DFT results

InVSe4 (space group P2/m), 2D sheet, 1L; DFT-PBE; density of states within about 0.2 eV of the Fermi level 0.568 states/eV per atom; spin polarisation near the Fermi level 42.95 %; largest spin moment on one atom 0.849 μB
CoCuAl2 (space group Pmn21); DFT-PBEsol; energy of formation -0.32 eV/atom
fluorite CdF2 (space group Fm-3m), neutral Cd vacancy, 24-atom cell; PBE+D3; calculated widest gap near the Fermi level 3.417 eV; calculated gap between filled and empty levels 0.000 eV; vs experiment: undoped CdF2 (Fm-3m): band gap 8.0 eV (approximate)
(100) Mo3B2 surface (space group P4/mbm), film 6.0 angstroms in thickness; DFT-PBE; surface energy 3.05 J/m2
VTiO4 (space group Cmmm); DFT-PBE; energy of formation -2.67 eV/atom
Sc2Ge2Te5 (space group P-3m1), In_{Ge}, 1/8 substitution; rVV10; lattice constant a 4.239 Å; lattice constant c 17.32 Å; mean distance from the doped site to its 6 nearest neighbours 3.127 Å; change in volume per atom 0.656 %
V3Si (space group P42/mmc), Ta_{V} (next to 4 Si and 10 V), doped with 16.7% tantalum and biaxially strained by +1.5% in the (001) plane; DFT (LDA) (remark: doubtful); density of states within about 0.4 eV of the Fermi level 1.096 states/eV per atom
galena (PbS) (space group Fm-3m), As substituting for S, 1 in 16; DFT-r2SCAN; lattice constant a 5.970 Å; mean distance from the doped site to its 6 nearest neighbours 2.973 Å; change in volume per atom -0.238 %
Ge2Si (space group P-1), Sb_{Ge} (site 3 of 4), 1/16 substitution; DFT-PBE; lattice constant a 4.065 Å; lattice constant b 7.001 Å; lattice constant c 10.65 Å; mean distance from the doped site to its 4 nearest neighbours 2.651 Å; change in volume per atom 3.245 %
InAlTe3 (space group R-3), Pb_{Al}, 1/6 substitution; PBE+D3; density of states within about 0.4 eV of the Fermi level 0.190 states/eV per atom
MgSn3O4 (space group Amm2); DFT-r2SCAN; mean electron mass 0.34 m_e
Na2SO4-V, Pt_{Na}, 1/8 substitution; MS2; net spin moment of the cell 1 μB; largest spin moment on one atom 0.764 μB
HgZnS2 (space group P3m1); DFT-PBE; lattice constant a 4.027 Å; lattice constant c 20.01 Å
BiSb3Se2Te4 (space group Pm); PET-OMat-S+D3(BJ) (machine-learned potential); energy of formation -0.18 eV/atom
ScGe2SbSe5 (space group P3m1); MS2; calculated band gap 0.63 eV
TaSTe (space group R3m); PBE+D3(BJ); density of states within about 0.2 eV of the Fermi level 0.718 states/eV per atom; mean Fermi velocity 3.979 10⁵ m/s